LiAl(CN$_{2}$)$_{2}$ in Pbcn
functional: r2SCAN
EFG V$_{zz}$ (Li): 0.065 ×10²¹ V/m²
η$_{Q}$(Li): 0.42
Li NQCC (absolute value): 0.063 MHz
highest Li NQR frequency: 0.032 MHz
EFG V$_{zz}$ (Al): 0.26 ×10²¹ V/m²
η$_{Q}$(Al): 0.78

Ca$_{2}$Ni$_{3}$SnGe in Pmma
functional: r2SCAN
EFG V$_{zz}$ (Sn): 17.3 ×10²¹ V/m²
η$_{Q}$(Sn): 0.97
EFG V$_{zz}$ (Ge): 7.26 ×10²¹ V/m²
η$_{Q}$(Ge): 0.90
Ge NQCC (absolute value): 34.4 MHz
highest Ge NQR frequency: 5.34 MHz